Relaxed structures from a DFT study of the etch step *Ga + *NH + HF(g) + H2O(g) → *Ga-F + *NH-H + H2O(g) (HF splitting its H-F bond over Ga and NH, with H2O as the proton's relay) on GaN(10-10), with one F on each top Ga and one H on each top N

They can include metastable forms, forms that only their symmetry keeps from distorting, and reference structures, such as a clean host or a free molecule. Many lattices were held, and may come from another functional. Learned potentials proposed many of the starting structures, and made any amorphous part.

A slab (13 F, 48 Ga, 15 H, 48 N and 1 O atoms), relaxed in r2SCAN+rVV10 with the first 60 atoms held:
125
Lattice="10.8451 0 0 -4.9375 9.0948 0 0 0 27.5" pbc="T T F"
F 1.775 0.061 6
F 4.566 1.577 6
F 7.358 3.093 6
F -0.695 4.609 6
F 2.098 6.124 6
F 4.889 7.641 6
H 8.356 1.256 6.646
H 0.303 2.772 6.646
H 3.095 4.287 6.646
H 5.887 5.803 6.646
H -2.166 7.319 6.646
H 0.626 8.835 6.646
Ga 1.409 0.735 7.594
N 8.537 0.923 7.599
Ga 4.201 2.25 7.594
N 0.484 2.439 7.599
Ga 6.993 3.766 7.594
N 3.276 3.954 7.599
Ga -1.06 5.282 7.594
N 6.068 5.47 7.599
Ga 1.732 6.798 7.594
N -1.985 6.986 7.599
Ga 4.524 8.314 7.594
N 0.807 8.502 7.599
Ga 6.811 0.772 8.478
N 3.098 0.953 8.52
Ga -1.242 2.288 8.478
N 5.89 2.469 8.52
Ga 1.55 3.803 8.478
N -2.163 3.984 8.52
Ga 4.343 5.319 8.478
N 0.629 5.5 8.52
Ga -3.711 6.835 8.478
N 3.421 7.016 8.52
Ga -0.918 8.351 8.478
N -4.632 8.532 8.52
Ga 0 0 10.345
N 7.122 0.199 10.312
Ga 2.792 1.516 10.345
N -0.931 1.714 10.311
Ga 5.585 3.031 10.345
N 1.862 3.23 10.311
Ga -2.469 4.547 10.345
N 4.654 4.746 10.312
Ga 0.324 6.063 10.345
N -3.399 6.262 10.312
Ga 3.116 7.579 10.345
N -0.607 7.778 10.311
Ga 5.423 0 11.237
Ga 8.214 1.516 11.238
Ga 0.162 3.032 11.237
Ga 2.954 4.548 11.237
Ga 5.746 6.063 11.238
Ga -2.307 7.579 11.237
N 1.7 0.198 11.264
N 4.492 1.714 11.264
N 7.284 3.23 11.265
N -0.769 4.745 11.264
N 2.024 6.261 11.264
N 4.816 7.777 11.264
Ga 1.4 0.753 13.097
N 8.509 0.959 13.075
Ga 4.194 2.27 13.099
N 0.466 2.468 13.07
Ga 6.978 3.798 13.099
N 3.268 3.988 13.072
Ga -1.073 5.309 13.097
N 6.058 5.517 13.084
Ga 1.719 6.823 13.094
N -1.999 7.022 13.08
Ga 4.502 8.34 13.095
N 0.79 8.535 13.073
Ga 6.806 0.757 14.018
N 3.105 0.946 14.022
Ga 9.601 2.285 13.982
N 5.891 2.481 14.025
Ga 1.566 3.781 13.985
N -2.172 4.004 14.038
Ga 4.351 5.314 13.991
N 0.634 5.491 14.012
Ga -3.687 6.831 14.021
N 3.413 7.024 14.029
Ga -0.896 8.326 14.018
N 6.206 8.531 14.013
Ga 10.813 0.029 15.825
N 7.07 0.212 15.847
N 9.901 1.723 15.803
N 1.882 3.215 15.813
N 4.676 4.748 15.827
Ga 0.336 6.057 15.84
N -0.579 7.741 15.835
Ga 2.802 1.512 15.854
Ga 5.589 3.036 15.858
Ga -2.468 4.586 15.876
N -3.373 6.303 15.885
Ga 3.053 7.62 15.857
N 1.662 0.181 16.709
Ga 8.213 1.483 16.735
N 4.521 1.705 16.746
Ga 0.187 2.988 16.723
Ga 2.979 4.512 16.741
N -0.727 4.692 16.731
Ga 5.736 6.096 16.685
N 2.053 6.2 16.727
N 4.795 7.779 16.715
N 7.307 3.216 16.757
Ga -2.212 7.644 16.877
Ga 0.414 9.035 16.943
H 1.514 0.579 17.643
H 4.281 2.055 17.681
H 7.137 3.494 17.727
H -0.886 4.993 17.696
H 1.879 6.57 17.67
H 4.608 8.121 17.664
F -1.203 8.665 18.222
F 1.384 8.358 18.312
F 8.722 0.936 18.36
F 0.57 2.354 18.351
F 3.36 3.868 18.362
F -2.247 6.404 18.386
F 5.814 5.621 18.476
H -2.923 6.759 19.399
H 6.373 6.393 19.556
O 7.094 6.874 20.114
H -3.983 7.804 20.243

A slab (13 F, 48 Ga, 15 H, 48 N and 1 O atoms), relaxed in r2SCAN+rVV10 with the first 60 atoms held:
125
Lattice="10.8451 0 0 -4.9375 9.0948 0 0 0 27.5" pbc="T T F"
F 1.775 0.061 6
F 4.566 1.577 6
F 7.358 3.093 6
F -0.695 4.609 6
F 2.098 6.124 6
F 4.889 7.641 6
H 8.356 1.256 6.646
H 0.303 2.772 6.646
H 3.095 4.287 6.646
H 5.887 5.803 6.646
H -2.166 7.319 6.646
H 0.626 8.835 6.646
Ga 1.409 0.735 7.594
N 8.537 0.923 7.599
Ga 4.201 2.25 7.594
N 0.484 2.439 7.599
Ga 6.993 3.766 7.594
N 3.276 3.954 7.599
Ga -1.06 5.282 7.594
N 6.068 5.47 7.599
Ga 1.732 6.798 7.594
N -1.985 6.986 7.599
Ga 4.524 8.314 7.594
N 0.807 8.502 7.599
Ga 6.811 0.772 8.478
N 3.098 0.953 8.52
Ga -1.242 2.288 8.478
N 5.89 2.469 8.52
Ga 1.55 3.803 8.478
N -2.163 3.984 8.52
Ga 4.343 5.319 8.478
N 0.629 5.5 8.52
Ga -3.711 6.835 8.478
N 3.421 7.016 8.52
Ga -0.918 8.351 8.478
N -4.632 8.532 8.52
Ga 0 0 10.345
N 7.122 0.199 10.312
Ga 2.792 1.516 10.345
N -0.931 1.714 10.311
Ga 5.585 3.031 10.345
N 1.862 3.23 10.311
Ga -2.469 4.547 10.345
N 4.654 4.746 10.312
Ga 0.324 6.063 10.345
N -3.399 6.262 10.312
Ga 3.116 7.579 10.345
N -0.607 7.778 10.311
Ga 5.423 0 11.237
Ga 8.214 1.516 11.238
Ga 0.162 3.032 11.237
Ga 2.954 4.548 11.237
Ga 5.746 6.063 11.238
Ga -2.307 7.579 11.237
N 1.7 0.198 11.264
N 4.492 1.714 11.264
N 7.284 3.23 11.265
N -0.769 4.745 11.264
N 2.024 6.261 11.264
N 4.816 7.777 11.264
Ga 1.4 0.751 13.106
N 8.508 0.944 13.066
Ga 4.194 2.264 13.1
N 0.466 2.467 13.067
Ga 6.963 3.799 13.09
N 3.279 3.986 13.06
Ga -1.077 5.314 13.088
N 6.066 5.53 13.099
Ga 1.723 6.841 13.085
N -2.004 7.025 13.087
Ga 4.515 8.331 13.103
N 0.768 8.538 13.087
Ga 6.807 0.753 14.011
N 3.098 0.945 14.043
Ga 9.59 2.277 13.964
N 5.889 2.477 14.026
Ga 1.57 3.802 13.953
N 8.663 3.995 13.996
Ga 4.352 5.316 13.992
N 0.641 5.507 13.972
N 3.414 7.026 14.034
N -4.626 8.531 14.049
Ga -3.667 6.835 14.063
Ga -0.918 8.314 14.061
N 7.072 0.202 15.839
Ga 2.808 1.588 15.843
N 9.873 1.709 15.778
N 1.884 3.271 15.771
Ga 8.363 4.545 15.826
N 4.667 4.743 15.816
Ga 0.363 6.057 15.799
Ga 10.781 0.014 15.857
Ga 5.583 3.039 15.863
N -3.353 6.295 15.944
Ga 3.073 7.616 15.871
N -0.624 7.708 15.889
Ga 0.161 3.028 16.613
N -0.727 4.686 16.587
Ga 8.2 1.488 16.744
N 4.516 1.692 16.746
N 7.303 3.209 16.747
Ga 2.973 4.536 16.745
Ga 5.742 6.049 16.732
N 2.048 6.219 16.738
N 4.809 7.741 16.742
N 1.49 0.588 16.857
Ga 0.42 9.035 16.865
Ga -2.062 7.178 17.179
H -2.945 9.081 17.504
H 1.111 1.237 17.582
H -0.873 4.938 17.579
H 4.295 2.035 17.688
H 7.135 3.543 17.702
H 1.84 6.583 17.677
H 4.654 8.084 17.697
F -1.453 8.644 18.209
F 8.703 0.86 18.332
F 0.437 2.578 18.332
F 3.336 3.81 18.331
F 1.205 8.37 18.331
F 5.992 5.349 18.39
F -1.657 6.013 18.516
O -3.709 7.583 18.746
H 6.801 6.691 18.993
H -3.103 7.853 19.451

A slab (13 F, 48 Ga, 15 H, 48 N and 1 O atoms), relaxed in r2SCAN+rVV10 with the first 60 atoms held:
125
Lattice="10.8451 0 0 -4.9375 9.0948 0 0 0 27.5" pbc="T T F"
F 1.775 0.061 6
F 4.566 1.577 6
F 7.358 3.093 6
F -0.695 4.609 6
F 2.098 6.124 6
F 4.889 7.641 6
H 8.356 1.256 6.646
H 0.303 2.772 6.646
H 3.095 4.287 6.646
H 5.887 5.803 6.646
H -2.166 7.319 6.646
H 0.626 8.835 6.646
Ga 1.409 0.735 7.594
N 8.537 0.923 7.599
Ga 4.201 2.25 7.594
N 0.484 2.439 7.599
Ga 6.993 3.766 7.594
N 3.276 3.954 7.599
Ga -1.06 5.282 7.594
N 6.068 5.47 7.599
Ga 1.732 6.798 7.594
N -1.985 6.986 7.599
Ga 4.524 8.314 7.594
N 0.807 8.502 7.599
Ga 6.811 0.772 8.478
N 3.098 0.953 8.52
Ga -1.242 2.288 8.478
N 5.89 2.469 8.52
Ga 1.55 3.803 8.478
N -2.163 3.984 8.52
Ga 4.343 5.319 8.478
N 0.629 5.5 8.52
Ga -3.711 6.835 8.478
N 3.421 7.016 8.52
Ga -0.918 8.351 8.478
N -4.632 8.532 8.52
Ga 0 0 10.345
N 7.122 0.199 10.312
Ga 2.792 1.516 10.345
N -0.931 1.714 10.311
Ga 5.585 3.031 10.345
N 1.862 3.23 10.311
Ga -2.469 4.547 10.345
N 4.654 4.746 10.312
Ga 0.324 6.063 10.345
N -3.399 6.262 10.312
Ga 3.116 7.579 10.345
N -0.607 7.778 10.311
Ga 5.423 0 11.237
Ga 8.214 1.516 11.238
Ga 0.162 3.032 11.237
Ga 2.954 4.548 11.237
Ga 5.746 6.063 11.238
Ga -2.307 7.579 11.237
N 1.7 0.198 11.264
N 4.492 1.714 11.264
N 7.284 3.23 11.265
N -0.769 4.745 11.264
N 2.024 6.261 11.264
N 4.816 7.777 11.264
Ga 1.399 0.758 13.098
N 8.516 0.957 13.072
Ga 4.19 2.275 13.101
N 0.468 2.473 13.073
Ga 6.978 3.789 13.101
N 3.261 3.99 13.076
Ga -1.072 5.306 13.099
N 6.048 5.503 13.072
Ga 1.719 6.821 13.099
N -2.002 7.02 13.073
Ga 4.507 8.336 13.096
N 0.789 8.535 13.075
Ga 6.816 0.761 13.997
N 3.1 0.958 14.025
Ga -1.237 2.279 13.988
N 5.887 2.476 14.038
Ga 1.561 3.788 13.999
N 8.678 3.99 14.028
Ga 4.353 5.307 14.002
N 0.627 5.502 14.028
Ga -3.705 6.824 13.989
N 3.417 7.019 14.029
Ga -0.91 8.338 14
N 6.208 8.534 14.013
Ga 10.833 0.016 15.843
N 7.116 0.204 15.826
N -0.932 1.715 15.813
N 1.873 3.226 15.829
N 4.665 4.747 15.84
N 7.445 6.258 15.815
N -0.605 7.774 15.834
Ga 2.793 1.524 15.866
Ga 5.578 3.043 15.879
Ga -2.473 4.564 15.863
Ga 0.315 6.076 15.862
Ga 3.095 7.6 15.861
N 1.707 0.161 16.699
Ga 8.231 1.492 16.747
Ga 0.178 3.003 16.746
N -0.746 4.705 16.738
Ga 5.759 6.062 16.742
N 2.04 6.227 16.741
Ga -2.299 7.563 16.749
N 4.822 7.756 16.726
N 4.513 1.683 16.76
N 7.305 3.204 16.761
Ga 2.967 4.529 16.759
Ga 0.491 9.073 16.775
H 1.541 0.474 17.661
H 4.299 1.982 17.719
H 7.141 3.52 17.723
H -0.933 5.046 17.688
H 1.853 6.579 17.689
H 4.667 8.095 17.682
F -1.968 6.741 18.309
F 0.96 8.342 18.331
F 8.619 0.834 18.358
F 0.51 2.332 18.36
F 3.364 3.902 18.374
F 6.143 5.579 18.429
F 3.185 0.364 19.121
H -2.489 8.937 19.436
H 6.873 7.226 19.46
O -3.966 8.198 19.466
H 6.194 8.493 20.076

A slab (13 F, 48 Ga, 15 H, 48 N and 1 O atoms), relaxed in r2SCAN+rVV10 with the first 60 atoms held:
125
Lattice="10.8451 0 0 -4.9375 9.0948 0 0 0 27.5" pbc="T T F"
F 1.775 0.061 6
F 4.566 1.577 6
F 7.358 3.093 6
F -0.695 4.609 6
F 2.098 6.124 6
F 4.889 7.641 6
H 8.356 1.256 6.646
H 0.303 2.772 6.646
H 3.095 4.287 6.646
H 5.887 5.803 6.646
H -2.166 7.319 6.646
H 0.626 8.835 6.646
Ga 1.409 0.735 7.594
N 8.537 0.923 7.599
Ga 4.201 2.25 7.594
N 0.484 2.439 7.599
Ga 6.993 3.766 7.594
N 3.276 3.954 7.599
Ga -1.06 5.282 7.594
N 6.068 5.47 7.599
Ga 1.732 6.798 7.594
N -1.985 6.986 7.599
Ga 4.524 8.314 7.594
N 0.807 8.502 7.599
Ga 6.811 0.772 8.478
N 3.098 0.953 8.52
Ga -1.242 2.288 8.478
N 5.89 2.469 8.52
Ga 1.55 3.803 8.478
N -2.163 3.984 8.52
Ga 4.343 5.319 8.478
N 0.629 5.5 8.52
Ga -3.711 6.835 8.478
N 3.421 7.016 8.52
Ga -0.918 8.351 8.478
N -4.632 8.532 8.52
Ga 0 0 10.345
N 7.122 0.199 10.312
Ga 2.792 1.516 10.345
N -0.931 1.714 10.311
Ga 5.585 3.031 10.345
N 1.862 3.23 10.311
Ga -2.469 4.547 10.345
N 4.654 4.746 10.312
Ga 0.324 6.063 10.345
N -3.399 6.262 10.312
Ga 3.116 7.579 10.345
N -0.607 7.778 10.311
Ga 5.423 0 11.237
Ga 8.214 1.516 11.238
Ga 0.162 3.032 11.237
Ga 2.954 4.548 11.237
Ga 5.746 6.063 11.238
Ga -2.307 7.579 11.237
N 1.7 0.198 11.264
N 4.492 1.714 11.264
N 7.284 3.23 11.265
N -0.769 4.745 11.264
N 2.024 6.261 11.264
N 4.816 7.777 11.264
Ga 1.396 0.757 13.101
N 8.516 0.956 13.073
Ga 4.188 2.273 13.101
N 0.465 2.471 13.074
Ga 6.979 3.79 13.099
N 3.259 3.987 13.074
Ga -1.072 5.305 13.099
N 6.051 5.505 13.073
Ga 1.719 6.821 13.099
N -2.002 7.019 13.075
Ga 4.511 8.337 13.098
N 0.787 8.534 13.075
Ga 6.817 0.759 13.995
N 3.096 0.955 14.028
Ga 9.607 2.276 13.992
N 5.889 2.474 14.029
Ga 1.56 3.785 13.997
N -2.167 3.989 14.027
Ga 4.351 5.307 13.993
N 0.628 5.502 14.027
Ga -3.704 6.826 13.995
N 3.419 7.02 14.027
Ga -0.912 8.337 13.998
N 6.208 8.536 14.029
N 7.118 0.196 15.825
N 9.909 1.711 15.819
N 1.868 3.218 15.827
N 4.659 4.748 15.822
N -3.396 6.264 15.825
N -0.606 7.775 15.837
Ga 10.831 0.015 15.867
Ga 2.79 1.517 15.872
Ga 5.579 3.052 15.866
Ga -2.477 4.564 15.86
Ga 0.316 6.076 15.859
Ga 3.105 7.595 15.86
N 1.702 0.161 16.735
Ga 8.225 1.496 16.749
N 4.52 1.693 16.734
Ga 0.174 3.005 16.745
N 7.305 3.203 16.749
Ga 2.97 4.52 16.75
N -0.749 4.711 16.731
N 2.041 6.225 16.733
N 4.825 7.746 16.749
Ga 5.757 6.045 16.751
Ga -2.301 7.567 16.753
Ga 0.489 9.086 16.753
H 1.601 0.491 17.705
H 4.3 1.959 17.703
H 7.119 3.541 17.701
H -0.93 5.03 17.689
H 1.869 6.554 17.689
H 4.641 8.086 17.7
F 0.917 8.362 18.35
F 8.555 0.798 18.353
F 0.466 2.373 18.374
F 3.344 3.925 18.376
F 6.166 5.395 18.357
F -1.923 6.816 18.35
F 3.225 0.72 18.968
H 3.57 0.089 19.676
H -1.266 7.405 20.067
H 0.07 8.133 20.053
O -0.805 8.156 20.475

A slab (13 F, 48 Ga, 15 H, 48 N and 1 O atoms), relaxed in r2SCAN+rVV10 with the first 60 atoms held:
125
Lattice="10.8451 0 0 -4.9375 9.0948 0 0 0 27.5" pbc="T T F"
F 1.775 0.061 6
F 4.566 1.577 6
F 7.358 3.093 6
F -0.695 4.609 6
F 2.098 6.124 6
F 4.889 7.641 6
H 8.356 1.256 6.646
H 0.303 2.772 6.646
H 3.095 4.287 6.646
H 5.887 5.803 6.646
H -2.166 7.319 6.646
H 0.626 8.835 6.646
Ga 1.409 0.735 7.594
N 8.537 0.923 7.599
Ga 4.201 2.25 7.594
N 0.484 2.439 7.599
Ga 6.993 3.766 7.594
N 3.276 3.954 7.599
Ga -1.06 5.282 7.594
N 6.068 5.47 7.599
Ga 1.732 6.798 7.594
N -1.985 6.986 7.599
Ga 4.524 8.314 7.594
N 0.807 8.502 7.599
Ga 6.811 0.772 8.478
N 3.098 0.953 8.52
Ga -1.242 2.288 8.478
N 5.89 2.469 8.52
Ga 1.55 3.803 8.478
N -2.163 3.984 8.52
Ga 4.343 5.319 8.478
N 0.629 5.5 8.52
Ga -3.711 6.835 8.478
N 3.421 7.016 8.52
Ga -0.918 8.351 8.478
N -4.632 8.532 8.52
Ga 0 0 10.345
N 7.122 0.199 10.312
Ga 2.792 1.516 10.345
N -0.931 1.714 10.311
Ga 5.585 3.031 10.345
N 1.862 3.23 10.311
Ga -2.469 4.547 10.345
N 4.654 4.746 10.312
Ga 0.324 6.063 10.345
N -3.399 6.262 10.312
Ga 3.116 7.579 10.345
N -0.607 7.778 10.311
Ga 5.423 0 11.237
Ga 8.214 1.516 11.238
Ga 0.162 3.032 11.237
Ga 2.954 4.548 11.237
Ga 5.746 6.063 11.238
Ga -2.307 7.579 11.237
N 1.7 0.198 11.264
N 4.492 1.714 11.264
N 7.284 3.23 11.265
N -0.769 4.745 11.264
N 2.024 6.261 11.264
N 4.816 7.777 11.264
Ga 1.396 0.757 13.101
N 8.52 0.957 13.072
Ga 4.189 2.274 13.101
N 0.467 2.473 13.075
Ga 6.979 3.79 13.1
N 3.257 3.987 13.075
Ga -1.072 5.305 13.099
N 6.049 5.504 13.073
Ga 1.72 6.822 13.098
N -2.004 7.019 13.072
Ga 4.511 8.337 13.1
N 0.789 8.535 13.073
Ga 6.818 0.762 13.993
N 3.094 0.959 14.027
Ga -1.235 2.276 13.994
N 5.888 2.476 14.032
Ga 1.561 3.784 14.001
N -2.166 3.988 14.026
Ga 4.351 5.305 13.994
N 0.63 5.5 14.025
Ga 7.138 6.826 13.994
N 3.42 7.02 14.027
Ga -0.914 8.34 13.994
N 6.208 8.538 14.032
N 7.126 0.204 15.819
N -0.925 1.714 15.825
N 1.87 3.218 15.844
N 4.651 4.743 15.827
N 7.441 6.261 15.818
N -0.607 7.78 15.821
Ga 10.836 0.013 15.872
Ga 2.795 1.512 15.873
Ga 5.58 3.048 15.873
Ga -2.48 4.568 15.859
Ga 0.311 6.088 15.853
Ga 3.105 7.602 15.859
N 1.711 0.156 16.736
N 4.523 1.684 16.737
Ga 0.164 3.022 16.737
Ga 2.96 4.544 16.739
N -0.753 4.723 16.728
Ga 5.757 6.045 16.75
N 2.034 6.239 16.729
N 4.826 7.745 16.75
Ga 8.226 1.498 16.75
N 7.307 3.204 16.75
Ga -2.293 7.555 16.755
Ga 0.498 9.072 16.757
H 1.639 0.462 17.715
H 4.304 1.911 17.715
H 7.126 3.544 17.703
H -0.941 5.065 17.679
H 1.849 6.584 17.679
H 4.641 8.082 17.702
F 8.623 0.825 18.35
F 6.104 5.346 18.349
F -1.931 6.79 18.32
F 0.943 8.351 18.321
F 0.43 2.475 18.424
F 3.274 4.022 18.426
F 3.138 0.876 19.016
H 2.78 1.54 19.696
H 1.335 2.606 20.072
H 2.667 3.333 20.058
O 2.221 2.572 20.469

A slab (13 F, 48 Ga, 13 H and 48 N atoms), relaxed in r2SCAN+rVV10 with the first 60 atoms held:
122
Lattice="10.8451 0 0 -4.9375 9.0948 0 0 0 27.5" pbc="T T F"
F 1.775 0.061 6
F 4.566 1.578 6.001
F 7.358 3.093 6.001
F -0.695 4.609 6
F 2.098 6.124 6
F 4.89 7.641 6
H 8.356 1.256 6.646
H 0.303 2.772 6.646
H 3.095 4.287 6.646
H 5.887 5.803 6.646
H -2.166 7.319 6.646
H 0.626 8.835 6.646
Ga 1.409 0.734 7.594
N 8.537 0.923 7.599
Ga 4.201 2.25 7.594
N 0.484 2.439 7.599
Ga 6.993 3.766 7.594
N 3.276 3.954 7.599
Ga -1.06 5.282 7.594
N 6.068 5.47 7.599
Ga 1.732 6.798 7.594
N -1.985 6.986 7.599
Ga 4.524 8.314 7.594
N 0.807 8.502 7.599
Ga 6.811 0.772 8.478
N 3.098 0.953 8.52
Ga -1.242 2.288 8.478
N 5.89 2.469 8.52
Ga 1.55 3.803 8.478
N -2.163 3.984 8.52
Ga 4.343 5.319 8.478
N 0.629 5.5 8.52
Ga -3.71 6.835 8.478
N 3.421 7.016 8.52
Ga -0.918 8.351 8.478
N -4.632 8.532 8.52
Ga 0 0 10.344
N 7.122 0.198 10.312
Ga 2.792 1.516 10.345
N -0.931 1.714 10.311
Ga 5.585 3.032 10.345
N 1.862 3.23 10.311
Ga -2.469 4.547 10.345
N 4.654 4.746 10.312
Ga 0.324 6.063 10.344
N -3.399 6.262 10.312
Ga 3.116 7.579 10.344
N -0.607 7.778 10.311
Ga 5.423 0 11.237
Ga 8.214 1.516 11.238
Ga 0.162 3.032 11.237
Ga 2.954 4.548 11.237
Ga 5.746 6.063 11.238
Ga -2.307 7.579 11.237
N 1.7 0.198 11.264
N 4.492 1.714 11.264
N 7.284 3.23 11.265
N -0.769 4.745 11.264
N 2.023 6.261 11.264
N 4.816 7.777 11.264
Ga 1.379 0.749 13.099
N 8.512 0.956 13.075
Ga 4.215 2.288 13.074
N 0.462 2.465 13.068
Ga 6.985 3.802 13.1
N 3.26 3.983 13.069
Ga -1.083 5.307 13.097
N 6.055 5.517 13.078
Ga 1.717 6.829 13.093
N -2.004 7.024 13.075
Ga 4.506 8.336 13.107
N 0.782 8.538 13.075
Ga 6.81 0.752 14.024
N 3.104 0.931 14.014
Ga 9.599 2.279 13.994
N 5.892 2.48 14.026
Ga 1.543 3.798 13.964
N -2.169 3.996 14.037
Ga 4.351 5.317 13.992
N 0.626 5.501 14.01
Ga -3.685 6.823 14.04
N 3.407 7.023 14.026
Ga -0.894 8.297 14.037
N -4.629 8.538 14.054
Ga 2.993 1.729 15.705
N 7.07 0.211 15.844
N 9.916 1.703 15.81
N 1.874 3.219 15.799
N 4.658 4.734 15.804
Ga 5.636 3.073 15.866
Ga -2.466 4.595 15.887
Ga 0.312 6.05 15.852
N -3.378 6.296 15.864
Ga 3.037 7.605 15.865
N -0.607 7.741 15.852
Ga 5.827 9.083 15.876
Ga 0.176 2.975 16.747
N -0.717 4.665 16.722
Ga 5.758 6.045 16.732
N 2.028 6.192 16.731
N 4.759 7.714 16.727
Ga 8.21 1.474 16.759
N 4.552 1.718 16.751
N 7.329 3.21 16.769
Ga 2.986 4.54 16.763
Ga -2.179 7.534 17.019
Ga 0.416 9.014 16.965
N -3.544 8.989 17.186
H 1.729 0.757 17.635
H 4.284 2.089 17.673
H 7.143 3.544 17.723
H -0.927 5.006 17.671
H 1.861 6.571 17.674
H 4.565 8.045 17.68
H -4.08 8.636 17.99
F -1.118 8.732 18.2
F 8.807 0.911 18.338
F 0.697 2.347 18.326
F 3.332 3.773 18.326
F -2.124 6.288 18.322
F 1.465 8.36 18.284
F 5.948 5.372 18.365
